Simulation summary

DFT (PBEsol) gives Sn4S5Se3 (Cm) (-1% biaxial strain in the (001) plane) an electron effective mass m* of 0.36 m_0.
DFT (PBE) predicts that Hf2O6PbSr (Pmm2, no. 25) (+1.5% shear, axes [010] and [100]) (remark: doubtful) has an electron effective mass m* of 1.07 m_0.
RPBE predicts that Sc2Se2Te (I-4m2) (remark: doubtful: the gap is so narrow that the bands may be inverted) has an electron effective mass m* of 0.25 m_0.
DFT (PBE) predicts that HfMoO6Sr (F-43m, no. 216) (remark: doubtful) has an electron effective mass m* of 0.46 m_0.
rev-vdW-DF2 gives CPbSeTi (R3m, no. 160) (remark: doubtful) an electron effective mass m* of 1.95 m_0.
PW91 gives LaO4Ta (P-4m2, no. 115) an electron effective mass m* of 0.84 m_0.
optB88-vdW gives GeO6SiSn (P2, no. 3) an electron effective mass m* of 0.48 m_0.
PBE+D3(BJ) gives Mo2Se3Te (P3m1) (+0.5% uniaxial strain along [11-20]) (remark: doubtful) an electron effective mass m* of 0.53 m_0.
DFT (PBE) predicts that Li2NbO6Ta (C2, no. 5) has an electron effective mass m* of 1.73 m_0.
rev-vdW-DF2 predicts that tetragonal PbTiO3 (P4mm) (remark: doubtful) has an electron effective mass m* of 0.81 m_0.
In the lab, unstrained AlAs (zincblende, F-43m) shows an electron mass of 0.35 m_e (X minimum). DFT (PBE) predicts that zinc-blende AlAs (F-43m, no. 216) (+3% shear, axes [001] and [110]) (remark: doubtful) has an electron effective mass m* of 0.32 m_0.
DFT-LDA predicts that Sn3Si5 (C2/c) (-2.4% uniaxial strain along [100]) has an electron effective mass m* of 0.26 m_0.